DFT results

Ir2Co5Ni (C2/m) (+1.6% uniaxial strain along [100], other dimensions held) was studied in DFT-PBEsol, where its DOS near EF (about ±0.2 eV) equals 1.265 states/eV per atom, its spin polarisation near the Fermi level equals -34.58 %, its maximum local spin moment equals 1.801 Bohr magnetons, its strain energy equals 3.910 meV/atom and its uniaxial tensile stress (negative in compression) equals 6.889 GPa.
GaAl2PAs2 (I-4m2, No. 119) (biaxially strained by +3% in the (001) plane) was studied in DFT-PBE, where its lattice parameter a equals 4.128 Å, its cell parameter along the c axis equals 16.44 Å, its ρ equals 3.610 g/cm³, its average distance from each atom to its closest neighbor equals 2.466 Å, its shortest center-to-vertex distance in the Ga coordination polyhedron equals 2.505 Å and its longest Ga bond length in the first coordination shell equals 2.505 Å.
Within DFT-PBE, SnSiC2 (P-4m2, No. 115) is found to have a ρ of 5.380 g/cm³, an average distance from each atom to its closest neighbor of 1.997 Å, a lattice parameter a of 3.328 Å, a cell parameter along the c axis of 4.760 Å and a ⟨d⟩ from the Sn site to its 4 NNs of 2.160 Å.
Within PBE+D3(BJ), LiCH3S3 (Pna21, No. 33) is found to have a computed E_gap of 2.41 eV.